{"formula": "InGaZnO4 (amorphous, low density, 4.75 g/cm³)", "case": "Zn atom (bonded to 4 O at 1.91 to 2.03 Å), defect-free, quenched sample 7", "xc": "r2SCAN with semicore states", "remark": "such values missed their lab check; a learned potential made the glass", "nuclear quadrupole coupling constant C_Q of ⁶⁷Zn [MHz]": 31.6}